monoclinic Mg4SeSTe2 (space group Pm) by PET-MAD-S 1.6 (machine-learned potential) -> bulk elastic modulus 43 GPa